DFT results

[r²SCAN] carbon (Fd3̄m), Mo interstitial (Moᵢ): shortest Mo–C bond length, q = +1 = 1.83 Å, shortest Mo–C bond length, q = 0 = 1.75 Å, shortest Mo–C bond length, q = -1 = 1.75 Å
[DD-RSH-CAM] zinc-blende silicon carbide, Mo on the Si site (Mo_Si): shortest Mo–C bond length, q = +2 = 1.94 Å, displacement of Mo from the lattice site in charge state +2 = 0.01 Å, shortest Mo–C bond length, q = +1 = 1.98 Å, displacement of Mo from the lattice site in charge state +1 = 0.00 Å, shortest Mo–C bond length, q = 0 = 2.01 Å, displacement of Mo from the lattice site in charge state 0 = 0.00 Å